DFT results

1. WC-type ZrSe: r2SCAN maximum zone-centre vibrational frequency of the computational cell 246.8 cm-1
2. Zn5CdS2Se4 [P1]: PBEsol reciprocal of the direction-averaged inverse hole effective mass 0.253 m_0, GH 27.35 GPa, Hill-averaged Young's modulus 72.14 GPa, isotropic Poisson ratio (VRH) 0.319, longitudinal wave speed cL in a polycrystal 4.482 km/s
3. tetragonal CuNiZrSi2 [I-4m2, no. 119]: LAK (remark: doubtful: it includes the strain energy of another functional's geometry) ΔHf -0.61 eV per atom
4. ScIn2AuO6 [P-1]: r2SCAN average ε∞ 5.363, polarization-averaged long-wavelength refractive index 2.316